Computed values

r2SCAN+U+rVV10 gives TmBiTe3 in R3m a ρ_calc of 7.46 g/cc and a ΔE vs. competing phases of 23 meV per atom.

r2SCAN predicts that zircon-type ThSiO4 has a ρ_calc of 6.65 g/cc, a ΔE vs. competing phases of -19 meV per atom and a crystal binding energy relative to isolated atoms of 7.29 eV per atom. In the lab, ThSiO4 (I41/amd) shows a density of 6.7 g/cm³ (thorite).

r2SCAN gives VMg2BiO6 in Cmcm, No. 63 a ρ_calc of 5.07 g/cc, a ΔE vs. competing phases of 6 meV per atom and a crystal binding energy relative to isolated atoms of 5.22 eV per atom. As measured, it has a density of 5.093 g/cm³ (single crystal, calculated from X-ray cell, single-crystal X-ray diffraction).

r2SCAN gives GaPt3 in P4/mbm, No. 127 a ρ_calc of 18.17 g/cc, a ΔE vs. competing phases of -39 meV per atom, a crystal binding energy relative to isolated atoms of 5.45 eV per atom and a Fermi-level density of states of 0.54 per eV per atom.

r2SCAN gives Pd3Sr2 in P63/mmc, No. 194 a ρ_calc of 6.99 g/cc, a ΔE vs. competing phases of 176 meV per atom, a crystal binding energy relative to isolated atoms of 3.65 eV per atom and a Fermi-level density of states of 0.36 per eV per atom.

r2SCAN gives Ag2Ti in P4/nmm, No. 129 a ρ_calc of 8.48 g/cc, a ΔE vs. competing phases of 11 meV per atom, a crystal binding energy relative to isolated atoms of 3.50 eV per atom and a Fermi-level density of states of 0.53 per eV per atom.

r2SCAN gives Ga2NiCo6Fe3 in P-3m1, No. 164 a ρ_calc of 8.77 g/cc, a ΔE vs. competing phases of 56 meV per atom, a crystal binding energy relative to isolated atoms of 4.57 eV per atom and a Fermi-level density of states of 0.25 per eV per atom.

r2SCAN+rVV10 gives Be2Ti in P6/mmm, No. 191 a ρ_calc of 3.22 g/cc, a ΔE vs. competing phases of 88 meV per atom, a crystal binding energy relative to isolated atoms of 4.39 eV per atom and a Fermi-level density of states of 0.58 per eV per atom. Measurements on Be2Ti (Fd-3m) find a density of 3.23 g/cm³.

r2SCAN gives Y5ScN6 in C2/m a ρ_calc of 5.62 g/cc, a ΔE vs. competing phases of 35 meV per atom and a crystal binding energy relative to isolated atoms of 6.41 eV per atom.

r2SCAN gives InPd2 in Pnma, No. 62 a ρ_calc of 10.98 g/cc, a ΔE vs. competing phases of -10 meV per atom, a crystal binding energy relative to isolated atoms of 4.10 eV per atom and a Fermi-level density of states of 0.41 per eV per atom.

HSE06+D3 predicts that Sb4As2Se3 in P-3m1, No. 164 has a ρ_calc of 6.63 g/cc and a ΔE vs. competing phases of 63 meV per atom.

r2SCAN+rVV10 predicts that NiZnTe3O8 in C2, No. 5 has a ρ_calc of 5.76 g/cc, a ΔE vs. competing phases of 1 meV per atom and a crystal binding energy relative to isolated atoms of 4.08 eV per atom.

r2SCAN gives BeNaAs in P63/mmc, No. 194 a ρ_calc of 3.18 g/cc, a ΔE vs. competing phases of -113 meV per atom and a crystal binding energy relative to isolated atoms of 3.12 eV per atom. Experiment gives it a density of 3.16 g/cm³ (Ni2In type, directly measured density).

r2SCAN gives Ta2TiN in P4/nmm, No. 129 a ρ_calc of 12.45 g/cc, a ΔE vs. competing phases of 106 meV per atom, a crystal binding energy relative to isolated atoms of 7.22 eV per atom and a Fermi-level density of states of 0.52 per eV per atom.

r2SCAN predicts that Nb4SiC3 in P63/mmc, No. 194 has a ρ_calc of 7.19 g/cc, a ΔE vs. competing phases of 57 meV per atom, a crystal binding energy relative to isolated atoms of 7.27 eV per atom and a Fermi-level density of states of 0.45 per eV per atom.

r2SCAN+rVV10 gives ordered Hg0.2Zn0.8S in R3m, No. 160 a ρ_calc of 5.05 g/cc, a ΔE vs. competing phases of 30 meV per atom and a crystal binding energy relative to isolated atoms of 3.08 eV per atom.